DFT results

- amorphous In-Zn oxide (In:Zn = 1:5), Zn atom (bonded to 4 O; 2.92 Å from the defect) at an O vacancy (charge +2; the missing O was bonded to 4 Zn; nearest metals Zn at 1.7 Å, Zn at 2.1 Å, Zn at 2.9 Å, Zn at 2.9 Å and Zn at 3.0 Å): r2SCAN (remark: such values missed their lab check; a learned potential made the glass) ⁶⁷Zn quadrupolar coupling constant C_Q 27.6 MHz, ηQ 0.48
- an adatom of Cl on free-standing monolayer SnSe (puckered): dielectric-dependent range-separated hybrid r²SCAN (remark: one charge is never the lowest in HSE06 (negative U); such values missed their lab check) (0/+1) defect level above the top of the valence band 0.71 eV, (0/+1) defect level below the bottom of the conduction band 1.48 eV, CTL (+1/0) w.r.t. vacuum -4.38 eV, (−1/0) defect level above the top of the valence band 0.70 eV, (−1/0) defect level below the bottom of the conduction band 1.49 eV, CTL (0/-1) w.r.t. vacuum -4.38 eV
- ZrO2:Sb (18.8 cat%) in the monoclinic P21/c phase with compensating V_O on 4.69% of sites, fully relaxed, single Zr26Sb6O61 SQS: r²SCAN+rVV10 average AIM (Bader) charge of Sb 1.99 e, average AIM (Bader) charge of Zr 2.68 e, average AIM (Bader) charge of O -1.34 e
- V_O + V_O (adjacent, same plane) in freestanding 1L SnO: rev-vdW-DF2 (remark: an unsure charge correction; such values missed their lab check) (+1/+2) defect level above the top of the valence band 0.69 eV, (+1/+2) defect level below the bottom of the conduction band 2.36 eV, CTL (+2/+1) w.r.t. vacuum -4.90 eV
- amorphous SiO2 surface with an OH density of 4.1 nm⁻², etch step (*O)SiF3 + HF(g) → *OH + SiF4(g) (HF breaking the last Si-O back bond; once the site has reacted with 2 HF), Si site, starting bonds (Å): F 1.57, F 1.57, F 1.57, O 1.59, cell 1.45 nm²: RPBE//r²SCAN+rVV10 (remark: r2SCAN+rVV10 missed its lab check on barriers; one patch of a glass that a learned potential made; one site of one small amorphous model; the surface is metastable, as it has a lower form) activation energy from the adsorbed state 1.54 eV, apparent activation barrier relative to the separated reactants 1.13 eV, transition-state energy relative to the adsorbed products 1.14 eV
- aqueous conversion of [Pb(SO4)(H2O)3] (distorted seesaw, singlet, ligand bound by 1 sulfuryl O) to [Pb(SO4)(H2O)2] (trigonal pyramidal, singlet, ligand bound by 1 sulfuryl O), balanced by liquid water; ligand, in any protonation state: sulfate: ωB97M-V/SMD//B3LYP-D4 with no outer waters (remark: not checked against measurements) standard ΔG at 25 °C -2.3 kJ/mol
- gas-phase reaction Mo(iPr-amd)3 + NH3 → Mo(NH2)(iPr-amd)2 + HiPr-amd, iPr-amd: N,N'-diisopropylacetamidinato: ωB97M(2)//PBE0-D3(BJ) (remark: not checked against measurements; a ground state's spin is unsure) ΔH_rxn at 298 K 126.8 kJ/mol
- clean Mo(110), reaction Hf(NMe2)4 → Hf(NMe2)3* + NMe2* (Hf(NMe2)4 = tetrakis(dimethylamido)hafnium) at a full inhibitor layer of pyridine (bound by pyridine → C5H4N* + ½ H2; 4.6 per nm²), less one molecule per cell,, simulation cell cross-section 1.54 nm²: r²SCAN+rVV10 transition-state Bader charge of the reacting Mo atom 0.57 e, transition-state Bader charge of the reacting Hf atom 2.39 e, transition-state Bader charge of the reacting N atom -1.19 e